Computed values

ZrGeO4 (Cmmm) was studied in PW91, where its hole mass (harmonic mean over directions) equals 1.788 m_e.
InAlSn2O6 (R3, No. 146) was studied in GGA-PBEsol, where its hole mass (harmonic mean over directions) equals 2.227 m_e.
Within r²SCAN, HfTiZr2O8 (Immm, No. 71) (with the lattice vectors of HfTiGe2O8) is found to have a hole mass (harmonic mean over directions) of 1.831 m_e.
GaAlN2 (Pmn21) (-2.4% uniaxial strain along [100]) was studied in GGA-PBE, where its hole mass (harmonic mean over directions) equals 0.593 m_e, its energy relative to the unstrained cell equals 6.349 meV/atom and its uniaxial stress, positive in tension equals -7.546 GPa.
Within rSCAN, SnSi2CO8 (C2, No. 5) (remark: doubtful) is found to have a hole mass (harmonic mean over directions) of 3.403 m_e.
Sn2BiTaO6 (R-3, No. 148) (with the lattice vectors of Pb2BiTaO6) was studied in LAK, where its hole mass (harmonic mean over directions) equals 0.651 m_e.
Within GGA-PBE, Ba3CaMg2B3O9F3 (R3) (remark: doubtful) is found to have a hole mass (harmonic mean over directions) of 4.665 m_e.
Rh2O3 (R-3c, No. 167) was studied in GGA-PBE, where its hole mass (harmonic mean over directions) equals 2.233 m_e.